Calculated properties

Calculations on an O atom (bonded to 3 Ga at 1.85 to 2.02 Å) in amorphous ternary oxide containing indium and gallium in a mole ratio of 1 to 5 (quenched, defect-free, sample ID 2) with HSE06 on r2SCAN geometries (remark: such values missed their lab check; a learned potential made the glass) yield a quadrupole coupling C_Q of ¹⁷O of 5.89 MHz. With transition-state theory with Eckart tunneling on PBE0-D3(BJ)//ωB97X-D3(BJ), we obtain for the vapor-phase conversion of IrCl3 and SiH3 into IrCl2 and SiH3Cl by an abstraction mechanism (remark: not checked against measurements; in ωB97M-V at 300 °C it's limited by collisions, so only an upper bound; overstated, as the saddle lies below the reactants; strong spin-orbit coupling is left out) a log10 of the rate constant in cm³ molecule⁻¹ s⁻¹ (100 °C, high-pressure limit) of -9.4, a log10 of the rate constant in cm³ molecule⁻¹ s⁻¹ (200 °C, high-pressure limit) of -9.3, a log10 of the rate constant in cm³ molecule⁻¹ s⁻¹ (300 °C, high-pressure limit) of -9.3 and a log10 of the rate constant in cm³ molecule⁻¹ s⁻¹ (400 °C, high-pressure limit) of -9.3. Calculations on an O atom (bonded to 4 In; 3.66 Å from the defect) at an O vacancy holding one H (charge +1; as H on metal; the missing O was bonded to 4 In; nearest metals In at 2.0 Å, In at 2.4 Å, In at 2.5 Å, In at 2.6 Å and In at 3.2 Å) in amorphous ternary oxide containing indium and gallium in a mole ratio of 3 to 1 with HSE06 on r2SCAN geometries (remark: such values missed their lab check; a learned potential made the glass) yield a quadrupole coupling C_Q of ¹⁷O of -2.03 MHz. Calculations on the aqueous equilibrium [MoO3(H3SiO4)]⁻ + H4SiO4 ⇌ [MoO2(H3SiO4)2(OH)]⁻ (ligand, in any protonation state: silicate) with PBE0-D3(BJ)/SMD//B3LYP-D4 with no outer waters (remark: not checked against measurements, and ωB97M-V/SMD's mean absolute error on binding constants is 8.1 log units) yield a log10 of the equilibrium constant at 25 °C of -6.7. Calculations on Nb grown pseudomorphically on Pd(110) with rev-vdW-DF2 (remark: the same calculation in r2SCAN+rVV10 missed its lab check on wetting) yield an energy per atom to add monolayer 1 from the unstrained bulk metal (negative if it wets) of -0.12 eV, an energy per atom to add monolayer 2 from the unstrained bulk metal of 0.07 eV, an energy per atom to add monolayer 3 from the unstrained bulk metal of 0.13 eV, a change in surface energy from the first monolayer, against the bulk metal of -0.18 J/m² and an energy per atom to bury the first monolayer under the substrate's top layer of -1.11 eV. Calculations on MoO2Cl2 on C-type (bixbyite) Y2O3(111) after fluorination to 3.1 bridging F per square nanometre (intact molecule, surface coverage 0.52 nm^-2) with RPBE-D3//r2SCAN+rVV10 (remark: not checked against measurements; at best metastable, as a reacted form is lower in r2SCAN+rVV10) yield an adsorption energy (negative if bound) of -1.82 eV. Calculations on amorphous indium gallium zinc oxide (In:Ga:Zn = 4:2:3 in atomic ratio) with interstitial hydrogen (realization no. 2 of the 168-atom cell) with DD-PBE0 (remark: a learned potential made the glass; the activation energy is too high, to judge by measurements) yield a long-range migration barrier from the deepest site (charge +1) of 1.49 eV. Calculations on the band of the rock of NH2 bonded to Si (2 modes per cell) at the reacting site before the step N-H* + Si(nPr)Cl3 → N-Si(nPr)Cl2* + HCl on (0001) surface of β-Si3N4 bearing 6.0 NH2 and 6.0 NH per square nanometer (A_cell = 1.5 nm²) with rev-vdW-DF2 (remark: such values missed their lab check in r2SCAN+rVV10; less sure, as it couples to atoms that were held) yield a harmonic wavenumber (intensity-weighted mean) of 840 cm-1. Calculations on wurtzite GaN with Gd on 33.3% of the cation sites ((0001) film at 0% biaxial strain, one quasi-random Ga32Gd16N48 cell, single domain) with r2SCAN+rVV10 (remark: not checked against measurements) yield an elastic constant C11 of 224 GPa, an elastic constant C12 of 123 GPa, an elastic constant C13 of 117 GPa, an elastic constant C33 of 224 GPa and an elastic constant C44 of 56 GPa. Calculations on [Mn(HPO4)(H2O)5](aq) (octahedral, sextet, ligand bound by 1 phosphoryl O, protonated at phosphoryl O; ligand, in any protonation state: phosphate) with B3LYP-D4/C-PCM with no outer waters yield a O-H bond length of the most positive H of 0.971 Å, a zero-point energy of 389.3 kJ/mol and a coordination number of Mn of 6. With ωB97X-D3(BJ), we obtain for gaseous InCl2(OPh)⁻ (doublet, anion of: dichloro(phenoxo)indium) a shortest In-Cl distance (center to ligand) of 2.416 Å, a longest In-Cl distance (center to ligand) of 2.434 Å, a In-O distance of 2.089 Å, a Cl-In-Cl angle of 108 degrees, a smallest Cl-In-O angle of 102 degrees and a largest Cl-In-O angle of 108 degrees. With LDA on PBEsol geometries, we obtain for amorphous Rh20Al80 (a-Rh20Al80) (quenched from the melt) (remark: a learned potential made the glass) a density of states at the Fermi level of 0.30 states/(eV atom). With r2SCAN meta-GGA, we obtain for an O atom (bonded to 4 In; 2.47 Å from the defect) at interstitial H (charge -1; as H on metal; nearest metals In at 1.8 Å, In at 2.1 Å, Zn at 2.3 Å, In at 3.2 Å and In at 3.3 Å) in a-InGaZnO (In:Ga:Zn = 5:1:3) (remark: not checked against measurements; a learned potential made the glass; usually not the lowest form at this charge; includes a lasting rearrangement of the glass; without the cell's charged background, about 0.2 eV higher per unit of positive charge; with the core hole its sign may differ) an initial-state O 1s binding-energy shift (relative to its element's mean in the defect-free film) of -0.22 eV and an initial-state O 1s binding-energy shift (relative to the same atom without the defect) of -0.29 eV. Calculations on a H–N defect pair (H_{i}–N_{O}) in rutile GeO2 (charge +1, spin 1/2, about Cs symmetry, nucleus: O with 3 Ge at 1.89 to 1.92 Å and 1 H at 2.14 Å, 2.67 Å from the atom with the most spin, mean of 2 alike) with r2SCAN on HSE06 geometries (remark: in a test radical the isotropic part was over 25% off the all-electron value) yield an isotropic ¹⁷O hyperfine coupling a of -8.33 MHz and an axial ¹⁷O hyperfine coupling b (A∥ = a + 2b) of -4.31 MHz. Calculations on an isolated neutral Ar–Tl atom pair (lowest state found, referenced to the free atoms) with scalar-relativistic r2SCAN (remark: not checked against measurements; lacks spin-orbit coupling, which matters here) yield an interaction energy (1 Å apart) of 172.7 eV, an interaction energy (1.1 Å apart) of 115.8 eV, an interaction energy (1.2 Å apart) of 79.04 eV, an interaction energy (1.3 Å apart) of 54.50 eV, an interaction energy (1.4 Å apart) of 37.83 eV and an interaction energy (1.5 Å apart) of 26.39 eV. Calculations on an O atom (bonded to 4 In at 2.15 to 2.30 Å) in a-InGaZnO (In:Ga:Zn = 10:1:1) (quenched, defect-free, sample ID 3) with r2SCAN with semicore states (remark: such values missed their lab check; a learned potential made the glass) yield a quadrupole coupling C_Q of ¹⁷O of 1.27 MHz. Calculations on a surface O atom (bonded to Si, and to Mg of the adsorbate; accepting an H bond from O; 0.4 Å below the adsorbate-free surface's top heavy atom) beside the adsorbed product of the step O-H* + MgCp2 → O-Mg(C5H5)* + CpH on OH-terminated α-cristobalite SiO2(101) bearing 4.9 single Si–OH groups per square nanometer (coverage 0.61 × 10¹⁴ cm⁻²) with r2SCAN ΔSCF on r2SCAN+rVV10 geometries (remark: its lab check passed, but had no case like this; the product may have lower forms) yield a core-level O 1s binding energy (from the vacuum level of the adsorbate-free surface, calibrated to one measured line) of 536.15 eV, a core-level O 1s binding-energy shift (relative to the substrate's own line) of -1.82 eV, an initial-state part of the O 1s shift (relative to the substrate's own line) of -1.49 eV and a final-state (screening) part of the O 1s shift (relative to the substrate's own line) of -0.33 eV. With PBE0-D3(BJ) on r2SCAN+rVV10 geometries, we obtain for the reaction Si-C + NH3 → Si-NH2 + H-C of one molecule with one Si-C bond in amorphous SiOCN with 11 at.% H (Si40O40N18C10H14 model) (at a single typical bond 1.88 Å long, where the attacked Si has 2 Si–O, 1 Si–N and 1 Si–C bonds and the leaving C has 2 C–H and 2 C–Si bonds, the reacting one at 106°, 106° and 129° to the others) (remark: not checked against measurements; the glass is a bond-switching model) an energy of the molecule beside the bond before it reacts (relative to the free gas and the empty glass) of -0.01 eV. Calculations on the Ni solute–vacancy exchange jump into a neighboring Rh site of Rh (Fm-3m) (jump vector (0, 0.5, 0.5) in fractional coordinates, jump length 2.69 Å) with PBEsol + a wind-force scattering model (remark: the same calculation in r2SCAN missed its lab check; not relaxed in its magnetic state; the calculated sign isn't robust; its sign is often wrong in transition metals) yield an electron-wind coefficient K, the wind's effective charge times the resistivity (negative if pushed along the electron flow) (current along the jump) of -16 μΩ cm. Calculations on the Cl_O defect in a-In-Ga-Zn-O with a cation ratio of In:Ga:Zn = 2:2:1 (O site with d(O–Zn) = 1.91 Å and d(O–In) = 2.14, 2.18, 2.25 Å in the defect-free cell, εF at CBM, μ = ½E(Cl2) and ½E(O2)) with HSE06 (relaxed in HSE06) (remark: a learned potential made the glass; not checked against measurements; one site in one model) yield a formation energy (charge +1) of 2.11 eV and a formation energy (charge -1) of 3.51 eV. With r2SCAN meta-GGA, we obtain for B on Mg's site in MgAl2O4 spinel (Fd-3m) a Bader charge of the B atom (defect charge +1) of 2.40 e. With HSE06 on r2SCAN geometries, we obtain for a Ga atom (bonded to 4 O; 3.92 Å from the defect) at an O vacancy (charge +2; the missing O was bonded to 2 In and 1 Zn; nearest metals In at 2.2 Å, Ga at 2.4 Å, Zn at 2.7 Å, Ga at 3.0 Å and In at 3.0 Å) in amorphous InGaZnO4 (remark: such values missed their lab check; a learned potential made the glass; the sign means little, as η is near 1) a quadrupole coupling C_Q of ⁷¹Ga of -9.2 MHz. With LAK on r2SCAN geometries, we obtain for an O atom (bonded to 1 In and 3 Zn; 3.02 Å from the defect) at an O vacancy (charge 0; the missing O was bonded to 1 In, 1 Ga and 2 Zn; nearest metals Ga at 1.5 Å, In at 2.0 Å, Zn at 2.1 Å, Zn at 2.8 Å and Zn at 2.9 Å) in a-InGaZnO (In:Ga:Zn = 5:1:6) (remark: such values missed their lab check; a learned potential made the glass) a quadrupole coupling C_Q of ¹⁷O of 1.47 MHz. With r2SCAN meta-GGA, we obtain for an In atom (with a share of the trapped electrons; neighbours O at 2.14, 2.18, 2.33 and 2.60 Å; nearest metal In at 2.81 Å; 4.12 Å from the defect) at interstitial H (charge -1; as a hydroxyl; nearest metals Zn at 2.3 Å, Zn at 2.4 Å, In at 2.5 Å, In at 2.7 Å and In at 3.3 Å) in a-InGaZnO (In:Ga:Zn = 2:1:2) (remark: not checked against measurements; a learned potential made the glass; metals trap two of the electrons, and in HSE06 such forms are almost never as stable as charge +1; includes a lasting rearrangement of the glass; without the cell's charged background, about 0.2 eV higher per unit of positive charge; with the core hole its sign may differ) an initial-state In 1s binding-energy shift (relative to its element's mean in the defect-free film) of 0.33 eV and an initial-state In 1s binding-energy shift (relative to the same atom without the defect) of 0.14 eV. Calculations on V_O near the a-Al2O3/bixbyite-In2O3(001) interface (7.3 Å into the bixbyite In2O3 from interface 1, total charge +1, reaction: H in the O vacancy → the vacancy + H on a nearby anion) with HISS (remark: one path at one site in one model; not checked against measurements) yield a forward barrier of 1.95 eV, a reverse barrier of 0.80 eV and a reaction energy (final less initial state) of 1.15 eV. With HSE06-D3(BJ)//r2SCAN+rVV10, we obtain for the reaction O-H* + WF6 → O-WF5* + HF at a full inhibitor layer of aniline (bound by aniline + OH* → C6H6N* + H2O; 4.5 per nm²) on amorphous Al2O3 surface bearing 7.2 OH groups per nm² (slab cell with a surface area of 1.11 nm²) (remark: not checked against measurements; one patch of a glass that a learned potential made; the slab has a lower form) a reaction energy (from the separated reactants to the separated products) of 0.89 eV. With scalar-relativistic ωB97M-V, we obtain for an isolated pair of neutral Li and Be atoms (lowest electronic state found, relative to the separate atoms) (remark: not checked against measurements) an interaction energy (0.6 Å apart) of 34.11 eV, an interaction energy (0.7 Å apart) of 22.25 eV, an interaction energy (0.8 Å apart) of 15.64 eV, an interaction energy (0.9 Å apart) of 11.76 eV, an interaction energy (1 Å apart) of 9.301 eV and an interaction energy (1.1 Å apart) of 7.466 eV. Calculations on intergranular self-diffusion of ruthenium along the (11-22)[1-100] symmetrical tilt boundary in its hcp phase with RPBE (remark: the same calculation in r2SCAN missed its lab check) yield a migration barrier of the Ru vacancy (along [1-100]) of 1.71 eV, a migration barrier of the Ru vacancy (along [11-2-3]) of 0.99 eV, a migration barrier of the Ru self-interstitial (along [1-100]) of 1.73 eV and a migration barrier of the Ru self-interstitial (along [11-2-3]) of 0.34 eV. With PBE0-D3(BJ)//ωB97X-D3(BJ), we obtain for the protonolysis reaction NbI5(g) + CH3OH(g) → Nb(CH3O)I4(g) + HI(g) (remark: the same calculation in ωB97M-V missed its lab check on transition metals' reaction enthalpies) a reaction enthalpy at 298 K of -38.7 kJ/mol. With rev-vdW-DF2, we obtain for the reaction MoF5(g) + 5/4 CH3OH(g) → Mo(s) + 5/4 CO(g) + 5 HF(g) (remark: this method missed its lab check, putting depositions too far uphill) an electronic reaction energy of 2.59 eV, a reaction free energy with each gas at 1 bar (200 °C) of -0.07 eV, a reaction free energy with each gas at 1 bar (300 °C) of -0.58 eV and a reaction free energy with each gas at 1 bar (400 °C) of -1.08 eV. Calculations on the decomposition of surface-bound CH3C(C)CH2 to surface-bound CH3C(C)CH and hydrogen adatom on Ni(111) with harmonic transition-state theory on optB88-vdW//rev-vdW-DF2 (remark: the same calculation in rev-vdW-DF2 missed its lab check on barriers) yield a log10 of the forward rate constant in s⁻¹ (200 °C) of 8.4, a log10 of the forward rate constant in s⁻¹ (300 °C) of 9.3, a log10 of the forward rate constant in s⁻¹ (400 °C) of 9.9 and a log10 of the backward rate constant in s⁻¹ (300 °C, per site at unit coverages) of 7.9. With RPBE on rescaled rev-vdW-DF2 geometries, we obtain for N in place of one Rh atom 4.3 Å below the Al/Rh-terminated RhAl(110) surface (N relaxes off the site) (remark: the same calculation in rev-vdW-DF2 missed its lab check on pure metals) a substitution energy (N taken from gaseous NH3 minus 3/2 H2, Rh returned to solid Rh) of 4.44 eV.